| Formula | Case | Theory | Zero-point energy [eV] | Lowest harmonic wavenumber ν̃_min [cm^-1] | Highest harmonic vibrational frequency [cm^-1] |
|---|---|---|---|---|---|
| gaseous SbMe⁺ | doublet, cation of: methylantimony | ωB97X-D3(BJ) | 0.929 | 545 | 3150 |